Calculated properties

1. wurtzite ZnO alloyed with Be at 8.33% of the cation sites, (0001) film, ε$_{xx}$ = ε$_{yy}$ = +3%, single SQS cell (Zn$_{44}$Be$_4$O$_{48}$), single ferroelectric domain: LDA (remark: not checked against measurements) piezoelectric tensor element e33 1.76 C/m², piezoelectric tensor element e31 -0.43 C/m², piezoelectric tensor element e15 -0.40 C/m², e$_{31}$,f -1.46 C/m²
2. Y/Mo co-substituted Pca2₁ HfO$_2$ (Y on 6.25% of cation sites, Mo on 3.12% of cation sites), at zero stress, single quasirandom Hf$_{29}$Y$_2$MoO$_{64}$ supercell without domain walls, tensor axes: 1 long axis, 3 along P (P = 0 in fluorite): r²SCAN+rVV10 (remark: not checked against measurements) piezoelectric tensor element e33 -1.50 C/m², piezoelectric tensor element e31 -1.88 C/m², piezoelectric tensor element e32 -1.60 C/m², piezoelectric tensor element e15 -0.25 C/m², piezoelectric tensor element e24 0.69 C/m²